Simulation summary

gas-phase reaction GeMe3(SiH3) → GeMe3 + SiH3 / r2SCAN-D4//PBE0-D3(BJ) / reaction enthalpy for bond cleavage at 298 K: 288.3 kJ/mol
low quartz (SiO2), C_O–C_Si, charge 0, atom: C with 1 C at 1.36 Å, 1 O at 1.40 Å and 1 Si at 1.88 Å, part of the defect / DFT-r2SCAN / ground-state partial charge on carbon from Bader analysis: 0.02 e
CH3CH2CH2CH3 adsorbate on the Ni/Si-terminated NiSi(111) facet / optB88-vdW//rev-vdW-DF2 (remark: the same calculation in rev-vdW-DF2 missed its lab check) / surface binding energy of the adsorbate, Eb (negative if bound): -0.52 eV / formation energy w.r.t. CH4(g) + H2(g): 1.44 eV
neutral hydrolysis of the Si-O bond in the silicon oxynitride cluster model Si(NH2)3-OSiH3 in water, extra explicit H2O: 3, medium: pure water, mechanism: associative / ωB97M-V/C-PCM//B3LYP-D4 (remark: this method missed its lab check; the change with temperature is unreliable; probably overstates the barrier, as another protonated group would leave first) / lg(k/s⁻¹) per bond from Eyring theory in pure H2O at 80 °C: -0.4 / lg(k/s⁻¹) per bond from Eyring theory in pure H2O at 160 °C: 0.5
a-HfO2 slab with 6.7 surface OH per nm², inhibitor layer of (dimethylamino)trimethylsilane (bound by SiMe3(NMe2) + H* → SiC3H9* + C2H7N), in-plane cell area 1.19 nm² / ωB97M-V//r2SCAN+rVV10 (remark: r2SCAN+rVV10 missed its lab check on layers' densities and losses; one patch of a glass that a learned potential made; sensitive to the site) / saturation coverage, until sites run out or further molecules gain over 0.5 eV less than the first: 3.3 molecules per nm²
dissociation step Mo(NH2)I3(ad) → MoI3(ad) + NH2(ad) on β-Mo2N(001) with mixed Mo/N termination / harmonic transition-state theory on r2SCAN+rVV10//rev-vdW-DF2 (remark: the same calculation in rev-vdW-DF2 missed its lab check on barriers; the program warned about an electronic state; close to its periodic image, so may depend on the cell's size; further bonds break past the saddle) / log₁₀ of the forward rate constant kf (s⁻¹) at 200 °C: 0.1 / log₁₀ of the forward rate constant kf (s⁻¹) at 300 °C: 2.4 / log₁₀ of the forward rate constant kf (s⁻¹) at 400 °C: 4.0
pristine Si(100) in the p(2×2) asymmetric-dimer structure, one impact of a neutral 25 eV He atom, incidence ⊥ surface, top-layer Si 1.79 Å off the incident axis, another Si 0.84 Å off it at depth 1.4 Å, slab T = 0 K, depth from the top host atom (+ below, − above) / r2SCAN molecular dynamics (remark: one trajectory, not a mean) / kinetic energy of the target slab 0.4 fs into the simulation: 0.00 eV / kinetic energy of the target slab 2.3 fs into the simulation: 0.00 eV / kinetic energy of the target slab 4.1 fs into the simulation: 0.00 eV / kinetic energy of the target slab 6.1 fs into the simulation: 0.01 eV / kinetic energy of the target slab 8.1 fs into the simulation: 0.04 eV / kinetic energy of the target slab 10.1 fs into the simulation: 0.18 eV
NH3 adsorbed on Si-terminated IrSi(011) (axes b < a < c) / optB88-vdW//rev-vdW-DF2 (remark: the same calculation in rev-vdW-DF2 missed its lab check) / surface binding energy of the adsorbate, Eb (negative if bound): -1.20 eV